DFT results

Compound  Symmetry  Method  Longest center-to-vertex distance in the Nb coordination polyhedron [Å]
ordered NbAs0.5P0.5  Imm2  PBEsol  2.603